HSE06 at r²SCAN's lattice gives a substitutional S impurity at the As site paired with a substitutional Si impurity at the As site in gallium arsenide (GaAs) (charge 0, Cs symmetry) a ⟨d(Si–Ga)⟩ (defect Si, 4 neighbors, 64-site cell, 1 k-point) of 2.375 Å and a ⟨d(S–Ga)⟩ (defect S, 4 neighbors, 64-site cell, 1 k-point) of 2.489 Å.